interstitial H at the (011) twin boundary in monoclinic HfO2, charge -1, one solute atom per 1.13 nm² by PBEsol (remark: not checked against measurements; no finite-size charge correction; the two grains differ in potential) => segregation energy for the energetically preferred site, interstitial solute in bulk HfO2 as reference (negative = stable segregation) -0.82 eV